DFT results

transition-state theory on HSE06-D3(BJ)//r²SCAN+rVV10 run on a-SiO2 (4.1 OH/nm²), reaction [C4H9O3P]H* + MoCl5 → [C4H9O3P]MoCl4* + HCl at a full inhibitor layer of butylphosphonic acid (bound by BuPO3H2 + OH* → PC4H10O3* + H2O; 3.4 per nm²), less one molecule per cell,, 1.45 nm² slab cell, gas phase at 10 Pa (remark: not checked against measurements; a chelated product may be lower; no saddle was found; one patch of a glass that a learned potential made; the products lie above the transition state; the slab has a lower form; with estimated vibrations) finished: log10(net TOF / s⁻¹) at 250 °C, without competing reactions = 1.5, log10(net TOF / s⁻¹) at 400 °C, without competing reactions = 3.9, log10(net TOF / s⁻¹) at 550 °C, without competing reactions = 3.8